Cu1 Ir1(111) slab (space group Fd-3m, #227), slab: large by DFT-r2SCAN → DFT-r2SCAN H<sub>2</sub>O adsorption energy -0.71 eV, DFT-r2SCAN NH<sub>3</sub> adsorption energy -1.43 eV, r2SCAN adsorption energy difference (H<sub>2</sub>O minus NH<sub>3</sub>) 0.72 eV
Cd3 Pd2 (space group P4<sub>1</sub>32, #213) by r2SCAN+rVV10 → cell volume per atom 17.7 A^3/atom